Calculated properties

Compound	Symmetry	Case	Functional	Result
tellurantimony (Sb2Te3)	-	Ta interstitial	r2SCAN+rVV10	distance from the Ta atom to its nearest neighbour, Te (charge +3) 2.66 Å; distance from the Ta atom to its nearest neighbour, Te (charge +2) 2.72 Å; distance from the Ta atom to its nearest neighbour, Sb (charge 0) 2.71 Å; distance from the Ta atom to its nearest neighbour, Te (charge -1) 2.67 Å
alpha-GeTe	R3m	Ta on Ge's site	HSE06	distance from the Ta atom to its nearest neighbour, Te (charge +3) 2.60 Å; displacement of the Ta atom from the lattice site (charge +3) 2.74 Å; distance from the Ta atom to its nearest neighbour, Te (charge +1) 2.64 Å; displacement of the Ta atom from the lattice site (charge +1) 2.84 Å; distance from the Ta atom to its nearest neighbour, Ge (charge 0) 2.65 Å; displacement of the Ta atom from the lattice site (charge 0) 2.81 Å